Simulation summary

Compound  Case  Functional  Remark  Result
low-density amorphous InGaZnO4 (5.53 g/cm³)  O atom (bonded to 1 In, 1 Ga and 1 Zn; to 1 In, 1 Ga and 2 Zn without the defect; 2.80 Å from the defect) at an O vacancy (charge 0; the missing O was bonded to 2 In and 1 Ga; nearest metals In at 1.5 Å, In at 2.0 Å, Ga at 2.9 Å, Ga at 3.2 Å and In at 3.2 Å)  LAK on r2SCAN geometries  such values missed their lab check; a learned potential made the glass  oxygen-17 quadrupolar coupling C_Q 4.96 MHz
a-InGaZnO (In:Ga:Zn = 3:1:2)  O atom (bonded to 4 In at 2.10 to 2.32 Å), no defects, quench #7  LAK on r2SCAN geometries  such values missed their lab check; a learned potential made the glass; the sign means little, as η is near 1  oxygen-17 quadrupolar coupling C_Q -1.67 MHz
amorphous In-Ga-Zn oxide (In:Ga:Zn = 2:2:1)  O atom (bonded to 1 In, 1 Ga and 1 Zn; 3.35 Å from the defect) at interstitial H (charge +1; as a hydroxyl; nearest metals Ga at 2.3 Å, Ga at 2.5 Å, Ga at 2.6 Å, In at 2.7 Å and In at 3.5 Å)  LAK on r2SCAN geometries  such values missed their lab check; a learned potential made the glass; includes a lasting rearrangement of the glass  oxygen-17 quadrupolar coupling C_Q 4.46 MHz
amorphous In-Ga oxide (In:Ga = 2:1)  O atom (bonded to 3 In and 1 Ga; to 2 In and 1 Ga without the defect; 2.83 Å from the defect) at an O vacancy holding one H (charge +1; as H on metal; the missing O was bonded to 3 In and 1 Ga; nearest metals In at 2.1 Å, Ga at 2.1 Å, In at 2.4 Å, In at 2.6 Å and In at 3.3 Å)  DFT-r2SCAN  such values missed their lab check; a learned potential made the glass  oxygen-17 quadrupolar coupling C_Q 4.46 MHz; asymmetry parameter η of the electric field gradient tensor 0.26
amorphous In-Ga-Zn oxide (In:Ga:Zn = 1:3:6)  O atom (bonded to 1 In, 1 Ga and 2 Zn at 1.83 to 2.47 Å), defect-free, quenched sample 1  LAK on r2SCAN geometries  such values missed their lab check; a learned potential made the glass  oxygen-17 quadrupolar coupling C_Q 2.68 MHz
amorphous indium gallium oxide with an atomic In:Ga ratio of 1:1  O atom (bonded to 1 In and 2 Ga; 3.58 Å from the defect) at interstitial H (charge -1; as H on metal; nearest metals Ga at 1.7 Å, In at 2.0 Å, Ga at 2.7 Å, In at 3.3 Å and In at 3.3 Å)  DFT-r2SCAN  such values missed their lab check; a learned potential made the glass; usually not the lowest form at this charge  oxygen-17 quadrupolar coupling C_Q 4.50 MHz; asymmetry parameter η of the electric field gradient tensor 0.48
amorphous indium zinc oxide with an atomic In:Zn ratio of 1:3  O atom (bonded to 1 In and 3 Zn; 3.33 Å from the defect) at interstitial H (charge +1; as a hydroxyl; nearest metals Zn at 2.4 Å, Zn at 2.4 Å, Zn at 2.5 Å, Zn at 2.9 Å and Zn at 2.9 Å)  HSE06 on r2SCAN geometries  such values missed their lab check; a learned potential made the glass  oxygen-17 quadrupolar coupling C_Q 2.44 MHz
a-InGaZnO (In:Ga:Zn = 5:1:6)  O atom (bonded to 2 In and 1 Ga; to 3 In and 1 Ga without the defect; 1.73 Å from the defect) at interstitial H (charge +1; as a hydroxyl; nearest metals Zn at 2.5 Å, In at 2.6 Å, In at 2.7 Å, In at 3.1 Å and Ga at 3.2 Å)  DFT-r2SCAN  such values missed their lab check; a learned potential made the glass  oxygen-17 quadrupolar coupling C_Q 2.06 MHz; asymmetry parameter η of the electric field gradient tensor 0.81
amorphous In-Ga-Zn oxide (In:Ga:Zn = 1:4:1)  O atom (bonded to 3 Ga; 3.63 Å from the defect) at interstitial H (charge -1; as H on metal; nearest metals Ga at 1.6 Å, Ga at 1.7 Å, Ga at 2.9 Å, Ga at 3.1 Å and Ga at 3.2 Å)  DFT-r2SCAN  such values missed their lab check; a learned potential made the glass; usually not the lowest form at this charge  oxygen-17 quadrupolar coupling C_Q 5.20 MHz; asymmetry parameter η of the electric field gradient tensor 0.77
amorphous Ga2O3 (a-Ga2O3)  O atom (bonded to 3 Ga; 3.43 Å from the defect) at interstitial H (charge -1; as a hydroxyl; nearest metals Ga at 2.4 Å, Ga at 2.4 Å, Ga at 2.8 Å, Ga at 3.2 Å and Ga at 3.4 Å)  DFT-r2SCAN  such values missed their lab check; a learned potential made the glass; metals trap two of the electrons, and in HSE06 such forms are almost never as stable as charge +1; includes a lasting rearrangement of the glass  oxygen-17 quadrupolar coupling C_Q 5.62 MHz; asymmetry parameter η of the electric field gradient tensor 0.07
a-InGaZnO (In:Ga:Zn = 1:2:1)  O atom (bonded to 2 In and 2 Zn at 1.99 to 2.23 Å), no defects, quench #3  LAK on r2SCAN geometries  such values missed their lab check; a learned potential made the glass  oxygen-17 quadrupolar coupling C_Q -2.41 MHz
amorphous indium zinc oxide with an atomic In:Zn ratio of 1:1  O atom (bonded to 1 In and 3 Zn; 2.85 Å from the defect) at an O vacancy (charge 0; the missing O was bonded to 2 In and 2 Zn; nearest metals Zn at 1.6 Å, In at 2.0 Å, Zn at 2.1 Å, In at 2.3 Å and Zn at 3.4 Å)  DFT-r2SCAN  such values missed their lab check; a learned potential made the glass; it may ionize in a larger cell  oxygen-17 quadrupolar coupling C_Q 3.39 MHz; asymmetry parameter η of the electric field gradient tensor 0.19
a-InGaZnO (In:Ga:Zn = 2:1:1)  O atom (bonded to 2 In, 1 Ga and 1 Zn at 1.85 to 2.46 Å), no defects, quench #6  LAK on r2SCAN geometries  such values missed their lab check; a learned potential made the glass  oxygen-17 quadrupolar coupling C_Q -1.97 MHz
amorphous indium gallium oxide with an atomic In:Ga ratio of 3:1  O atom (bonded to 4 In; 2.90 Å from the defect) at interstitial H (charge -1; as H on metal; nearest metals Ga at 1.5 Å, In at 2.3 Å, In at 2.5 Å, In at 3.3 Å and Ga at 3.4 Å)  DFT-r2SCAN  such values missed their lab check; a learned potential made the glass; usually not the lowest form at this charge; includes a lasting rearrangement of the glass  oxygen-17 quadrupolar coupling C_Q 1.93 MHz; asymmetry parameter η of the electric field gradient tensor 0.72
a-InGaZnO (In:Ga:Zn = 2:3:1)  O atom (bonded to 3 Ga; 3.64 Å from the defect) at interstitial H (charge +1; as a hydroxyl; nearest metals Ga at 2.4 Å, In at 2.4 Å, Zn at 2.5 Å, Ga at 2.6 Å and Ga at 2.9 Å)  DFT-r2SCAN  such values missed their lab check; a learned potential made the glass  oxygen-17 quadrupolar coupling C_Q 4.58 MHz; asymmetry parameter η of the electric field gradient tensor 0.45
a-InGaZnO (In:Ga:Zn = 1:1:4)  O atom (bonded to 1 Ga and 2 Zn; 3.06 Å from the defect) at an O vacancy holding one H (charge -1; as H on metal; the missing O was bonded to 4 Zn; nearest metals Zn at 1.5 Å, Zn at 1.7 Å, In at 2.1 Å, Zn at 2.7 Å and Zn at 3.3 Å)  HSE06 on r2SCAN geometries  such values missed their lab check; a learned potential made the glass; it may ionize in a larger cell; metals trap two of the electrons, and in HSE06 such forms are almost never as stable as charge +1  oxygen-17 quadrupolar coupling C_Q 5.24 MHz
a-InGaZnO (In:Ga:Zn = 3:2:1)  O atom (bonded to 2 In and 1 Zn at 2.06 to 2.08 Å), no defects, quench #1  HSE06 on r2SCAN geometries  such values missed their lab check; a learned potential made the glass  oxygen-17 quadrupolar coupling C_Q 4.84 MHz
amorphous Ga-Zn oxide (Ga:Zn = 5:1)  O atom (bonded to 2 Ga at 1.79 Å), defect-free, quenched sample 2  HSE06 on r2SCAN geometries  such values missed their lab check; a learned potential made the glass  oxygen-17 quadrupolar coupling C_Q -5.63 MHz
amorphous indium zinc oxide with an atomic In:Zn ratio of 2:1  O atom (bonded to 4 In and 1 Zn at 1.94 to 2.56 Å), no defects, quench #1  r2SCAN with semicore states  such values missed their lab check; a learned potential made the glass  oxygen-17 quadrupolar coupling C_Q 1.97 MHz
a-InGaZnO (In:Ga:Zn = 1:3:2)  O atom (bonded to 3 Ga and 1 Zn; 2.87 Å from the defect) at an O vacancy (charge 0; the missing O was bonded to 1 In, 1 Ga and 1 Zn; nearest metals Ga at 1.4 Å, Zn at 1.6 Å, In at 2.4 Å, Ga at 3.1 Å and In at 3.4 Å)  DFT-r2SCAN  such values missed their lab check; a learned potential made the glass  oxygen-17 quadrupolar coupling C_Q 3.77 MHz; asymmetry parameter η of the electric field gradient tensor 0.27
amorphous In-Ga-Zn oxide (In:Ga:Zn = 4:2:3)  O atom (bonded to 3 In at 2.05 to 2.12 Å), defect-free, quenched sample 3  LAK on r2SCAN geometries  such values missed their lab check; a learned potential made the glass  oxygen-17 quadrupolar coupling C_Q 4.11 MHz
a-InGaZnO (In:Ga:Zn = 5:1:3)  O atom (bonded to 2 In and 2 Zn; 3.30 Å from the defect) at an O vacancy holding one H (charge +1; as H on metal; the missing O was bonded to 2 In, 1 Ga and 1 Zn; nearest metals Ga at 2.0 Å, In at 2.3 Å, In at 2.5 Å, Zn at 2.5 Å and In at 3.4 Å)  DFT-r2SCAN  such values missed their lab check; a learned potential made the glass  oxygen-17 quadrupolar coupling C_Q 3.80 MHz; asymmetry parameter η of the electric field gradient tensor 0.48
amorphous In-Ga-Zn oxide (In:Ga:Zn = 4:1:1)  O atom (bonded to 3 In; to 4 In without the defect; 3.24 Å from the defect) at an O vacancy holding two H (charge +2; as one H on metal and a hydroxyl; the missing O was bonded to 3 In and 1 Ga; nearest metals In at 2.2 Å, In at 2.2 Å, In at 2.3 Å, Ga at 2.4 Å and In at 3.1 Å)  HSE06 on r2SCAN geometries  such values missed their lab check; a learned potential made the glass  oxygen-17 quadrupolar coupling C_Q 3.88 MHz
amorphous gallium zinc oxide with an atomic Ga:Zn ratio of 1:1  O atom (bonded to 2 Ga and 2 Zn; 3.67 Å from the defect) at an O vacancy (charge 0; the missing O was bonded to 2 Ga and 2 Zn; nearest metals Zn at 1.7 Å, Ga at 1.8 Å, Ga at 1.8 Å, Zn at 2.6 Å and Zn at 3.1 Å)  LAK on r2SCAN geometries  such values missed their lab check; a learned potential made the glass  oxygen-17 quadrupolar coupling C_Q -3.08 MHz
a-InGaZnO (In:Ga:Zn = 1:1:2)  O atom (bonded to 2 In and 2 Zn; 2.64 Å from the defect) at an O vacancy (charge 0; the missing O was bonded to 3 In and 1 Zn; nearest metals In at 1.8 Å, Zn at 1.8 Å, In at 2.2 Å, In at 2.9 Å and Zn at 3.7 Å)  HSE06 on r2SCAN geometries  such values missed their lab check; a learned potential made the glass  oxygen-17 quadrupolar coupling C_Q 2.33 MHz
a-InGaZnO (In:Ga:Zn = 10:1:1)  O atom (bonded to 4 In; 3.99 Å from the defect) at interstitial H (charge -1; as H on metal; nearest metals In at 1.9 Å, In at 2.3 Å, In at 2.9 Å, Ga at 3.1 Å and Ga at 3.4 Å)  LAK on r2SCAN geometries  such values missed their lab check; a learned potential made the glass; usually not the lowest form at this charge  oxygen-17 quadrupolar coupling C_Q 1.26 MHz
amorphous indium zinc oxide with an atomic In:Zn ratio of 5:1  O atom (bonded to 4 In; 2.79 Å from the defect) at interstitial H (charge +1; as a hydroxyl; nearest metals In at 2.6 Å, In at 2.7 Å, In at 2.7 Å, In at 2.8 Å and In at 3.0 Å)  HSE06 on r2SCAN geometries  such values missed their lab check; a learned potential made the glass  oxygen-17 quadrupolar coupling C_Q -1.39 MHz
amorphous indium zinc oxide with an atomic In:Zn ratio of 1:5  O atom (bonded to 1 In and 3 Zn at 2.00 to 2.08 Å), no defects, quench #2  HSE06 on r2SCAN geometries  such values missed their lab check; a learned potential made the glass  oxygen-17 quadrupolar coupling C_Q 1.63 MHz